DFT results

optB88-vdW//r2SCAN+rVV10 predicts that the reaction O-H* + MoCl5 → O-MoCl4* + HCl at a full inhibitor layer of bis(dimethylamino)dimethylsilane (bound by SiMe2(NMe2)2 + H* → SiC4H12N* + C2H7N; 2.1 per nm²), less one molecule per cell, on amorphous SiO2 with 4.1 OH/nm² (1.45 nm² cell) (remark: not checked against measurements; one patch of a glass that a learned potential made; the reference layer relaxed to a lower form; the slab has a lower form) has a transition-state energy relative to the separated reactants of -0.06 eV, an activation energy from the adsorbed state of 0.79 eV, an inhibitor-induced shift in transition-state energy (inhibited minus uninhibited surface, each at its best site) of 0.56 eV, a ΔE_rxn (separated reactants → adsorbed products) of -0.59 eV and a reaction energy including product desorption, relative to the separated reactants of -0.21 eV.